Simulation summary

crystal  space group  functional  result
Ac3O4Br  Cmcm  r2SCAN  electron effective mass along the a axis 0.34 m_e; electron effective mass me* along the c direction 0.36 m_e; electron m* (∥ b) 0.44 m_e
Y2WO3(SeO3)3  P-1  r2SCAN  effective mass of electrons at an angle of 12° to the crystallographic b axis 4.5 m_e; electron effective mass at 16° from the a axis 8.9 m_e
Cu3Sn(PO4)4  Pm  r2SCAN  electron m* (∥ b) 0.47 m_e
AsTeSe2  P1  r2SCAN+rVV10  effective mass of electrons at an angle of 11° to the crystallographic b axis 0.39 m_e; conduction-band effective mass at 19° from [11−1] 1.4 m_e; conduction-band effective mass at 26° from [101] 3.5 m_e
C8H14O2N2  P-1  r2SCAN+rVV10  conduction-band effective mass at 9° from [110] 2.6 m_e; electron effective mass at 15° from the c axis 9.7 m_e; conduction-band effective mass at 19° from [1−10] 19 m_e
Ba7Sn(BO3)6  R-3  r2SCAN  ab-plane effective electron mass 0.75 m_e; electron effective mass me* along the c direction 0.67 m_e
BaAg2Cl8  I422  r2SCAN+rVV10  ab-plane effective electron mass 1.4 m_e; electron effective mass me* along the c direction 0.60 m_e
CsBa2SnS4Cl  I4/mcm  r2SCAN+rVV10  ab-plane effective electron mass 0.84 m_e; electron effective mass me* along the c direction 0.52 m_e
RbCuMnCl5  C2/c  r2SCAN+U+rVV10  conduction-band effective mass at 15° from [101] 1.1 m_e; electron m* (∥ b) 1.9 m_e; conduction-band effective mass at 6° from [10−1] 4.5 m_e
Ti2IBr3  Pmn2_1  r2SCAN+U+rVV10  electron effective mass along the a axis 2.8 m_e; electron m* (∥ b) 3.8 m_e; electron effective mass me* along the c direction 18 m_e
Ca4BiSbO  I4mm  r2SCAN+rVV10  ab-plane effective electron mass 0.19 m_e; electron effective mass me* along the c direction 1.1 m_e
FeAl2S4  I-42m  r2SCAN  ab-plane effective electron mass 17 m_e; electron effective mass me* along the c direction 8.3 m_e
Hg2Mo2O7  P-1  r2SCAN  conduction-band effective mass at 11° from [110] 0.52 m_e; conduction-band effective mass at 5° from [1−10] 1.6 m_e; effective electron mass at 11° to the ab-plane normal 2.8 m_e
YF3  Cmcm  r2SCAN  electron m* (∥ b) 1.2 m_e; electron effective mass along the a axis 1.6 m_e; electron effective mass me* along the c direction 2.3 m_e
BaSrTi2N4  P4mm  r2SCAN  ab-plane effective electron mass 0.22 m_e
CsCuUSe3  Cmcm  r2SCAN+rVV10  electron effective mass me* along the c direction 1.2 m_e; electron effective mass along the a axis 5.7 m_e
Cs2TlInCl4  P2/m  r2SCAN+rVV10  electron m* (∥ b) 0.48 m_e; electron effective mass me* along the c direction 0.49 m_e; electron effective mass m* parallel to the reciprocal axis a* 0.63 m_e
KAlSnS4  I-4  r2SCAN+rVV10  ab-plane effective electron mass 0.90 m_e; electron effective mass me* along the c direction 0.86 m_e
NaLi2TlBr6  R3  r2SCAN+rVV10  ab-plane effective electron mass 0.85 m_e; electron effective mass me* along the c direction 1.1 m_e
Hf2ON2  P1  r2SCAN  conduction-band effective mass at 18° from [110] 0.66 m_e; conduction-band effective mass at 6° from [1−11] 0.73 m_e; conduction-band effective mass at 12° from [011] 0.79 m_e
RbKSiOSeS  P-1  r2SCAN+rVV10  effective mass of electrons (23° from the normal to the a–c plane) 0.29 m_e; conduction-band effective mass at 11° from [10−1] 0.46 m_e; conduction-band effective mass at 11° from [111] 0.48 m_e
Tl2TiSb2Se6  C2/m  r2SCAN+rVV10  electron effective mass at 7° from the a axis 2.2 m_e; electron m* (∥ b) 2.2 m_e; effective electron mass at 7° to the ab-plane normal 14 m_e
Au2(SeO3)2(SeO4)  Cmc21  r2SCAN+rVV10  electron m* (∥ b) 0.23 m_e; electron effective mass along the a axis 1.2 m_e; electron effective mass me* along the c direction 2.4 m_e
CaSn(SO4)3  R3c  r2SCAN  ab-plane effective electron mass 0.51 m_e; electron effective mass me* along the c direction 0.40 m_e
KAuPuSe3  Cmcm  r2SCAN+rVV10  electron effective mass along the a axis 3.3 m_e; electron effective mass me* along the c direction 26 m_e
K2PmYO4  P2/m  r2SCAN  electron effective mass at 17° from the c axis 0.64 m_e; effective mass of conduction electrons along a direction inclined 17° to the reciprocal lattice vector a* 0.78 m_e; electron m* (∥ b) 0.79 m_e
Sr4PtTi3O12  P4/m  r2SCAN  ab-plane effective electron mass 0.28 m_e
AcMg2NbN4  Pmn2_1  r2SCAN  electron effective mass along the a axis 0.44 m_e; electron m* (∥ b) 0.69 m_e; electron effective mass me* along the c direction 0.69 m_e
Mg2ScSbO6  R3  r2SCAN  ab-plane effective electron mass 0.52 m_e; electron effective mass me* along the c direction 0.62 m_e
FrAuH3  I4/mmm  r2SCAN  ab-plane effective electron mass 0.44 m_e; electron effective mass me* along the c direction 0.41 m_e
C9H10BrNO  Cc  r2SCAN+rVV10  electron effective mass at 3° from the c axis 2.4 m_e; electron m* (∥ b) 2.7 m_e; effective mass of conduction electrons along a direction inclined 3° to the reciprocal lattice vector a* 17 m_e
BaSe2S  P-421m  r2SCAN+rVV10  ab-plane effective electron mass 0.47 m_e; electron effective mass me* along the c direction 0.82 m_e